First-principles data

r²SCAN gives the (101) surface of BaScP [P4/nmm] (7.8 Å film) a nearest-neighbor distance averaged over all atoms of 2.808 Å, a geometric slab thickness excluding atomic radii of 6.585 Å and a minimum interatomic distance of 2.570 Å. r²SCAN predicts that a (11-20)-oriented surface of yttrium copper arsenide (Y2CuAs2) [P63/mmc] (d_slab = 6.1 Å) has a nearest-neighbor distance averaged over all atoms of 2.642 Å, a geometric slab thickness excluding atomic radii of 4.301 Å and a minimum interatomic distance of 2.362 Å. r²SCAN gives the (001) surface of HfVO4 [P21/c] (14.6 Å film) a nearest-neighbor distance averaged over all atoms of 1.895 Å, a geometric slab thickness excluding atomic radii of 14.41 Å and a minimum interatomic distance of 1.692 Å. HSE06 gives a (10-10)-oriented surface of magnesium cadmium zinc selenide (MgCdZnSe3) [P63mc] (d_slab = 7.2 Å) a nearest-neighbor distance averaged over all atoms of 2.487 Å, a geometric slab thickness excluding atomic radii of 5.487 Å and a minimum interatomic distance of 2.349 Å. PBEsol gives a (001) thin film of VPd intermetallic (~12 Å thick, outermost Pd replaced by Ni) a nearest-neighbor distance averaged over all atoms of 2.497 Å, a vertical distance between the top and bottom atoms of 9.649 Å and a nearest-neighbour separation between a substitutional atom and the host film of 2.429 Å. r2SCAN+rVV10 predicts that an ultrathin sheet of SnBiSbTe4 [P2/m] (1 monolayer) has a nearest-neighbor distance averaged over all atoms of 3.051 Å, a vertical distance between the top and bottom atoms of 11.19 Å, a lattice parameter along the a axis of 4.357 Å and a unit-cell edge length b of 7.557 Å. r²SCAN gives a calcium iridate(0001) slab [R-3] (d_slab = 19.4 Å) a nearest-neighbor distance averaged over all atoms of 2.058 Å, a geometric slab thickness excluding atomic radii of 17.09 Å and a minimum interatomic distance of 1.966 Å. HSE06+D3 gives an ultrathin sheet of ordered In0.5Ga0.5Te [P-3m1] (3L) a nearest-neighbor distance averaged over all atoms of 2.689 Å, a vertical distance between the top and bottom atoms of 23.10 Å and an avg. interlayer spacing of 8.915 Å. PBEsol predicts that a (1 1 0)-oriented surface of Mn2Fe3Pd3Ni2 intermetallic [P4mm] (d_slab = 7.6 Å) (remark: not the ground state) has a nearest-neighbor distance averaged over all atoms of 2.487 Å, a geometric slab thickness excluding atomic radii of 6.292 Å and a minimum interatomic distance of 2.341 Å. HSE06 gives a B4P3As(11-20) slab [P3m1] (d_slab = 4.8 Å) a nearest-neighbor distance averaged over all atoms of 1.913 Å, a geometric slab thickness excluding atomic radii of 3.704 Å and a minimum interatomic distance of 1.869 Å. PBEsol gives a (1 0 0)-oriented surface of MnCoGa intermetallic [I4mm] (d_slab = 5.9 Å) a nearest-neighbor distance averaged over all atoms of 2.394 Å, a geometric slab thickness excluding atomic radii of 4.498 Å and a minimum interatomic distance of 2.317 Å. PBEsol predicts that a (10-10)-oriented surface of UCoSn intermetallic [P-62m] (d_slab = 12.0 Å) has a nearest-neighbor distance averaged over all atoms of 2.625 Å, a geometric slab thickness excluding atomic radii of 10.40 Å and a minimum interatomic distance of 2.550 Å. r²SCAN predicts that a Ti2ZnN MAX phase(10-10) slab (d_slab = 12.9 Å) has a nearest-neighbor distance averaged over all atoms of 2.195 Å, a geometric slab thickness excluding atomic radii of 11.40 Å and a minimum interatomic distance of 2.027 Å. r²SCAN predicts that a (1 0 0)-oriented surface of cobalt nickel indium antimonide (CoNiInSb) [P21] (d_slab = 19.4 Å) has a nearest-neighbor distance averaged over all atoms of 2.539 Å, a geometric slab thickness excluding atomic radii of 18.98 Å and a minimum interatomic distance of 2.481 Å. PBEsol predicts that a (1 0 0)-oriented surface of Co3Pt intermetallic [I4/mmm] (d_slab = 9.0 Å) has a nearest-neighbor distance averaged over all atoms of 2.480 Å, a geometric slab thickness excluding atomic radii of 7.231 Å and a minimum interatomic distance of 2.414 Å. PBEsol predicts that a (1 0 1)-oriented surface of Pu2Pd2In intermetallic [P4/mbm] (d_slab = 6.9 Å) (remark: not the ground state) has a nearest-neighbor distance averaged over all atoms of 2.783 Å, a geometric slab thickness excluding atomic radii of 5.918 Å and a minimum interatomic distance of 2.736 Å. r²SCAN gives a (1 0 0)-oriented surface of Ag2Cu5 intermetallic [I4/mmm] (d_slab = 4.1 Å) a nearest-neighbor distance averaged over all atoms of 2.501 Å, a geometric slab thickness excluding atomic radii of 2.984 Å and a minimum interatomic distance of 2.414 Å. r²SCAN predicts that a (0 0 1)-oriented surface of Ga2Al intermetallic [P4/mmm] (d_slab = 6.1 Å) has a nearest-neighbor distance averaged over all atoms of 2.827 Å, a geometric slab thickness excluding atomic radii of 3.826 Å and a minimum interatomic distance of 2.827 Å. r²SCAN gives the (100) surface of LaNi2BiSb [P4/nmm] (6.8 Å film) a nearest-neighbor distance averaged over all atoms of 2.645 Å, a geometric slab thickness excluding atomic radii of 5.268 Å and a minimum interatomic distance of 2.434 Å. r²SCAN predicts that a (0 0 1)-oriented surface of Rh4Pd intermetallic [Immm] (d_slab = 20.2 Å) has a nearest-neighbor distance averaged over all atoms of 2.632 Å, a geometric slab thickness excluding atomic radii of 18.71 Å and a minimum interatomic distance of 2.585 Å. r²SCAN gives a (1 1 0)-oriented surface of NbRuRhAl intermetallic [P4mm] (d_slab = 8.5 Å) a nearest-neighbor distance averaged over all atoms of 2.560 Å, a geometric slab thickness excluding atomic radii of 6.787 Å and a minimum interatomic distance of 2.515 Å. r²SCAN gives an ordered PdIn0.75Al0.25(1 1 0) slab [P4/mmm] (d_slab = 8.9 Å) a nearest-neighbor distance averaged over all atoms of 2.686 Å, a geometric slab thickness excluding atomic radii of 7.127 Å and a minimum interatomic distance of 2.503 Å. r²SCAN gives the (001) surface of SrGeSe3 [C2/m] (18.8 Å film) a nearest-neighbor distance averaged over all atoms of 2.499 Å, a geometric slab thickness excluding atomic radii of 17.09 Å and a minimum interatomic distance of 2.288 Å. PBEsol predicts that a (1 1 0)-oriented surface of NbRhCoGa intermetallic [F-43m] (d_slab = 4.3 Å) has a nearest-neighbor distance averaged over all atoms of 2.418 Å, a geometric slab thickness excluding atomic radii of 2.365 Å and a minimum interatomic distance of 2.323 Å.